Simulation summary

- bare GeO₂(110) in the rutile structure, ordered monolayer of the carboxylic acid C13H26O2 (R-COOH → RCOO* + H*, R = dodecyl, H* on a surface anion), molecules packed at 2.8 per nm², 1 to a cell: optB88-vdW on rev-vdW-DF2 geometries (remark: not checked against measurements; sensitive to the slab's thickness) energy change per molecule on reaction of the gas with the uncoated surface (negative if energy is released) -3.31 eV
- bare TiO₂(110) in the rutile structure, ordered monolayer of the sulfonic acid C4H10O3S (R-SO3H → RSO3* + H*, R = butyl, H* on a surface anion), molecules packed at 5.23 per nm², 2 to a cell: optB88-vdW on rev-vdW-DF2 geometries (remark: not checked against measurements; sensitive to the slab's thickness; not every molecule is bonded to the surface; protons moved, so the layer isn't quite the equation's product) energy change per molecule on reaction of the gas with the uncoated surface (negative if energy is released) -2.00 eV
- Ag(111) (clean surface), ordered monolayer of the carboxylic acid C12H24O3 (R-COOH → RCOO* + ½ H2, R = 11-hydroxyundecyl), molecules packed at 4.63 per nm², 1 to a cell: optB88-vdW on rev-vdW-DF2 geometries (remark: not checked against measurements) energy change per molecule on reaction of the gas with the uncoated surface (negative if energy is released) -1.68 eV
- pristine m-HfO₂(001), ordered monolayer of the carboxylic acid C13H10O2 (R-COOH → RCOO* + H*, R = biphenyl-4-yl, H* on a surface anion), molecules packed at 2.53 per nm², 2 to a cell: r2SCAN+rVV10 on rev-vdW-DF2 geometries (remark: not checked against measurements; the surface may rebuild to a lower form; includes a rearrangement of the surface) energy change per molecule on reaction of the gas with the uncoated surface (negative if energy is released) -3.50 eV
- bare NiAl(110), ordered monolayer of the thiol C6H5F9S (R-SH → RS* + ½ H2, R = 1H,1H,2H,2H-perfluorohexyl), 2.89 molecules per nm², 1 per cell: optB88-vdW on rev-vdW-DF2 geometries (remark: not checked against measurements) energy change per molecule on reaction of the gas with the uncoated surface (negative if energy is released) -1.74 eV
- Ir(111) (clean surface), ordered monolayer of the carboxylic acid C7H6O2 (R-COOH → RCOO* + ½ H2, R = phenyl), molecules packed at 3.93 per nm², 2 to a cell: rev-vdW-DF2 (remark: not checked against measurements; a thicker slab probably binds a little more strongly) energy change per molecule on reaction of the gas with the uncoated surface (negative if energy is released) -1.14 eV, energy change per unit area on reaction of the gas with the uncoated surface (negative if energy is released) -4.5 eV/nm²
- bare GaN(10-10), ordered monolayer of the thiol C12H23F3S (R-SH → RS* + H*, R = 12,12,12-trifluorododecyl, H* on a surface anion), 2.43 molecules per nm², 2 per cell: optB88-vdW on rev-vdW-DF2 geometries (remark: not checked against measurements) energy change per molecule on reaction of the gas with the uncoated surface (negative if energy is released) -4.09 eV
- Rh(111) (clean surface), ordered monolayer of the alkyne C20H38 (R-C≡CH → RCC* + ½ H2, R = octadecyl), molecules packed at 4.02 per nm², 1 to a cell: optB88-vdW on rev-vdW-DF2 geometries (remark: not checked against measurements) energy change per molecule on reaction of the gas with the uncoated surface (negative if energy is released) -4.00 eV
- pristine TiN(100), ordered monolayer of the carboxylic acid C12H25NO2 (R-COOH → RCOO* + ½ H2, R = 11-aminoundecyl), molecules packed at 3.74 per nm², 1 to a cell: BEEF-vdW on rev-vdW-DF2 geometries (remark: not checked against measurements) energy change per molecule on reaction of the gas with the uncoated surface (negative if energy is released) -2.94 eV, bare-surface work function Φ_0 3.15 eV
- α-quartz SiO2(10-10) with 7.6 vicinal silanols per nm², ordered monolayer of the aminosilane C14H16F17NSi (O-H* + R-SiMe2(NMe2) → O-SiMe2R* + HNMe2, R = 1H,1H,2H,2H-perfluorodecyl), molecules packed at 2.55 per nm², 2 to a cell: r2SCAN+rVV10 on rev-vdW-DF2 geometries (remark: not checked against measurements) energy change per molecule on reaction of the gas with the uncoated surface (negative if energy is released) -1.37 eV
- bare Ti(0001), ordered monolayer of the thiol C12H26S (R-SH → RS* + ½ H2, R = dodecyl), 5.39 molecules per nm², 2 per cell: BEEF-vdW on rev-vdW-DF2 geometries (remark: not checked against measurements; r2SCAN+rVV10's magnetism here may be an artefact; without spin, though the layer may be magnetic) energy change per molecule on reaction of the gas with the uncoated surface (negative if energy is released) -2.99 eV
- tetragonal W₂N of β-Mo₂N type, bare (001) surface, ordered monolayer of the thiol C10H5F17S (R-SH → RS* + ½ H2, R = 1H,1H,2H,2H-perfluorodecyl), molecules packed at 2.73 per nm², 1 to a cell: rev-vdW-DF2 (remark: not checked against measurements; the uncoated surface has a lower, rebuilt form) energy change per molecule on reaction of the gas with the uncoated surface (negative if energy is released) -2.89 eV, energy change per unit area on reaction of the gas with the uncoated surface (negative if energy is released) -7.9 eV/nm²
- bare monoclinic ZrO2(-111), ordered monolayer of the thiol C11H22S (R-SH → RS* + H*, R = undec-10-enyl, H* on a surface anion), 2.25 molecules per nm², 1 per cell: rev-vdW-DF2 (remark: not checked against measurements) energy change per molecule on reaction of the gas with the uncoated surface (negative if energy is released) -2.29 eV, energy change per unit area on reaction of the gas with the uncoated surface (negative if energy is released) -5.2 eV/nm²
- bare Al(111), ordered monolayer of the phosphonic acid C4H11O3P (R-PO(OH)2 → RPO3* + H2, R = butyl), 3.63 molecules per nm², 1 per cell: BEEF-vdW on rev-vdW-DF2 geometries (remark: not checked against measurements; a thicker slab binds a little more weakly) energy change per molecule on reaction of the gas with the uncoated surface (negative if energy is released) -3.30 eV
- Ni(111) (clean surface), ordered monolayer of the phosphonic acid C7H9O3P (R-PO(OH)2 → RPO3H* + ½ H2, R = benzyl), molecules packed at 4.81 per nm², 2 to a cell: BEEF-vdW on rev-vdW-DF2 geometries (remark: not checked against measurements) energy change per molecule on reaction of the gas with the uncoated surface (negative if energy is released) -1.10 eV, bare-surface work function Φ_0 5.28 eV
- clean Ta-terminated θ-TaN(0001), ordered monolayer of the phosphonic acid C10H6F17O3P (R-PO(OH)2 → RPO3H* + ½ H2, R = 1H,1H,2H,2H-perfluorodecyl), molecules packed at 2.69 per nm², 1 to a cell: rev-vdW-DF2 (remark: not checked against measurements; the uncoated surface has a lower, rebuilt form; a packing that reacted further is lower, so the layer may not last) energy change per molecule on reaction of the gas with the uncoated surface (negative if energy is released) -3.55 eV, energy change per unit area on reaction of the gas with the uncoated surface (negative if energy is released) -9.6 eV/nm²
- bare Pt(111), ordered monolayer of the carboxylic acid C12H24O2 (R-COOH → RCOO* + ½ H2, R = undecyl), 5 molecules per nm², 1 per cell: rev-vdW-DF2 (remark: not checked against measurements) energy change per molecule on reaction of the gas with the uncoated surface (negative if energy is released) -1.08 eV, energy change per unit area on reaction of the gas with the uncoated surface (negative if energy is released) -5.4 eV/nm², bare-surface work function Φ_0 5.98 eV
- W(110) (clean surface), ordered monolayer of the carboxylic acid C12H25NO2 (R-COOH → RCOO* + ½ H2, R = 11-aminoundecyl), molecules packed at 4.72 per nm², 1 to a cell: optB88-vdW on rev-vdW-DF2 geometries (remark: not checked against measurements; a carboxylate has bent over, and binds through its carbon too) energy change per molecule on reaction of the gas with the uncoated surface (negative if energy is released) -3.58 eV
- Nb(110) (clean surface), ordered monolayer of the phosphonic acid C18H39O3P (R-PO(OH)2 → RPO3H* + ½ H2, R = octadecyl), molecules packed at 3.72 per nm², 2 to a cell: r2SCAN+rVV10 on rev-vdW-DF2 geometries (remark: not checked against measurements) energy change per molecule on reaction of the gas with the uncoated surface (negative if energy is released) -4.84 eV, bare-surface work function Φ_0 4.68 eV
- pristine RuAl(110), ordered monolayer of the carboxylic acid C5H10O2 (R-COOH → RCOO* + ½ H2, R = butyl), molecules packed at 5.32 per nm², 2 to a cell: optB88-vdW on rev-vdW-DF2 geometries (remark: not checked against measurements; r2SCAN+rVV10's magnetism here may be an artefact) energy change per molecule on reaction of the gas with the uncoated surface (negative if energy is released) -1.84 eV
- pristine MgO(100), ordered monolayer of the amine C18H39N (R-NH2 → RNH2*, R = octadecyl), molecules packed at 3.25 per nm², 2 to a cell: r2SCAN+rVV10 on rev-vdW-DF2 geometries (remark: not checked against measurements) energy change per molecule on reaction of the gas with the uncoated surface (negative if energy is released) -2.18 eV